compound & symmetry & method & DOS(EF) [per eV per atom] \\
\hline
Ba2Zn15In2 & R-3m & r2SCAN & 0.20 \\
Mg₄BaSi₂ & Cmmm & r2SCAN & 0.28 \\